Computed values

| Compound | System | Theory | Remark | ¹¹⁵In quadrupolar coupling constant C_Q [MHz] |
|---|---|---|---|---|
| am-InGaZnO4 | In atom (bonded to 5 O at 2.06 to 2.17 Å), pristine, quenched model 7 | HSE06 on r2SCAN geometries | such values missed their lab check, which had only other elements; a learned potential made the glass | 288 |